DFT results

With PBEsol, we obtain for the FeGa₂Ni₅ (100) surface (I4/mmm) (t_film = 5.5 Å) a work function of 4.73 eV.
Calculations on the Pd₅SiZn₂ (100) surface (Pbam) (t_film = 13.4 Å) with HSE06 (remark: doubtful: it includes the strain energy of another functional's geometry) yield a surface energy of 1.35 J/m².
With LDA, we obtain for a two-dimensional (2D) nanosheet of NiS₄Ta₂ (P3̄m1) (number of layers: 2) a calculated band gap of 0.00 eV.
With EV93, we obtain for the BaScSn (100) surface (P4/nmm) (t_film = 9.9 Å) a work function of 2.67 eV.
With PBEsol, we obtain for the (010) surface of K2TlBr3 (Immm) (13.1 Å film) an ionization potential of 5.47 eV.
With HISS, we obtain for the (001) surface of LaZr2Sn (Cmcm) (4.4 Å film) (remark: doubtful: it includes the strain energy of another functional's geometry) a surface energy of 1.38 J/m².
Calculations on the O_C defect in alpha-yttrium dicarbide (on 1 of 16 sublattice sites) with r²SCAN yield a substitution energy of -2.18 eV.
With HSE12, we obtain for the (001) surface of Ni4CuSe8 (F-43m) (14.8 Å film) (remark: doubtful: it includes the strain energy of another functional's geometry) a surface energy of 0.27 J/m².
With HSE06, we obtain for a thin (101̄0)-oriented layer of Cu₇Zn₂ (t ≈ 12 Å, outermost Cu atoms replaced with Ni) a density of states within about 0.2 eV of the Fermi level of 0.288 states/eV per atom.
With r²SCAN, we obtain for the neutral Ti_Sr defect (site 2 of 2) in O₉Sr₃Ta₂Ti (P3̄m1) (supercell size: 45 atoms) a mean outward shift of the defect site's first shell of neighbours of 0.046 Å and a largest shift of a host atom of 0.388 Å.
With optB88-vdW, we obtain for the Co₂Sn₃ (0001) surface (P6₃/mmc) (t_film = 18.9 Å) a density of states within about 0.2 eV of the Fermi level of 0.730 states/eV per atom.
Calculations on a neutral Te vacancy (site 5 of 6) in Mo4SSeTe6 (Cm) (24-atom cell) with HSE06 yield a calculated widest gap near the Fermi level of 0.522 eV and a calculated gap between filled and empty levels of 0.522 eV.
With SevenNet-l3i5 (machine-learned potential), we obtain for Ag₂Au₃In (P6̄m2) a formation energy of 0.03 eV per atom.
With HSE06, we obtain for the ordered SrSe₀.₈Te₀.₂ (001) surface (I4/m) (t_film = 9.4 Å) an ionization potential of 5.01 eV.
With LDA, we obtain for a two-dimensional (2D) nanosheet of ordered ReS₁.₅Se₀.₅ (P1̄) (number of layers: 2) a calculated band gap of 1.17 eV.
Calculations on the Co₂Ni₄Zr (101) surface (I4/mmm) (t_film = 7.3 Å) with r²SCAN (remark: doubtful: it includes the strain energy of another functional's geometry) yield a surface energy of 2.39 J/m².
Calculations on the neutral Pdᵢ defect in ClF₃PdRb₂ (Amm2) (28 atoms per supercell, pure elements as reference) with LAK (remark: doubtful: it includes the strain energy of another functional's geometry) yield a formation energy of 1.45 eV.
With HSE06, we obtain for the Sc_Ta defect in α-tantalum hemicarbide (on 1 of 18 sublattice sites) a substitution energy of 0.70 eV.
Calculations on NiTa₈ (I4/mmm) with PBEsol yield an elastic constant C33 of 285.6 GPa, an elastic constant C44 of 77.34 GPa, a Poisson's ratio (Hill average) of 0.345, a longitudinal speed of sound in a polycrystal of 4.310 km/s, a transverse speed of sound in a polycrystal of 2.097 km/s and an elastic Debye temperature of 273.4 K.
Calculations on Ag₂BaPd (R3̄m) with PET-MAD-S 1.6 (machine-learned potential) (remark: without LO-TO splitting) yield a highest zone-center phonon frequency of 178 cm⁻¹.
Calculations on a two-dimensional (2D) nanosheet of ordered PtS₀.₅Te₁.₅ with WC yield an electron affinity of 4.31 eV.
Calculations on the (11-20) surface of ZrNiAuAl (P-3m1) (10.6 Å film) with LDA yield a density of states within about 0.2 eV of the Fermi level of 0.657 states/eV per atom.
Calculations on the Sn_Al defect in AgAlCdTe₃ (Cm) (on 1 of 6 sublattice sites) with r²SCAN yield a substitution energy of 1.41 eV.
With HSE06, we obtain for CaCu₂Ge (P6₃/mmc) a density of states within about 0.4 eV of the Fermi level of 0.247 states/eV per atom.